First-principles data

When Heusler Co₂MnGa(110) in Fm3̄m, no. 225 (4.0 Å thick film) is calculated with PBEsol, the work function is 4.7 eV.